Calculated properties

We ran DD-RSH-CAM on Cr on the Cd site (CrCd) in CdTe (remark: this charge state isn't settled) and found that its shortest Cr–Te bond length, q = +1 is 2.74 Å, its off-centre displacement of the Cr atom at charge +1 is 0.05 Å, its shortest Cr–Te bond length, q = 0 is 2.76 Å, its off-centre displacement of the Cr atom at charge 0 is 0.04 Å, its shortest Cr–Te bond length, q = -1 is 2.78 Å and its off-centre displacement of the Cr atom at charge -1 is 0.05 Å.